Calculated properties

At the HSE06+D3(BJ) level, Zr2S3Se [C2/m, No. 12] shows a computed maximum gap around the Fermi energy of 1.072 eV and a computed energy separation between the highest filled and lowest empty states of 1.072 eV.